{"formula": "La4IrSn", "sg": "P21/m", "case": "119Sn Mössbauer spectrum", "xc": "DFT-r2SCAN", "nuclear quadrupole splitting of Sn [mm/s]": 0.68, "Vzz(Sn) [×10²¹ V/m²]": -7.54, "Sn-site field-gradient asymmetry parameter": 0.72}
{"formula": "Hf2AuC", "sg": "Cmcm", "case": "197Au Mössbauer spectrum", "xc": "DFT-r2SCAN", "nuclear quadrupole splitting of Au [mm/s]": 2.66, "Vzz(Au) [×10²¹ V/m²]": 25.1, "Au-site field-gradient asymmetry parameter": 0.13}